Calculated properties

compound, case, method, shortest bond from the adsorbed In to the surface's P [Å], Hirshfeld charge of the adsorbed In atom [e], Hirshfeld charge of the adsorbed C atom [e]
GaP(001)-(2×2):H, "reaction InCH3(g) → InCH3* (adsorption of a growth species), one H on each dimer, 1.18 nm² cell", r2SCAN+rVV10, 2.77, 0.23, -0.27